{"compound": "RuPd5GeSi2", "space_group": "Amm2, No. 38", "method": "SCAN", "density of states within about 0.4 eV of the Fermi level [states/eV per atom]": 0.450}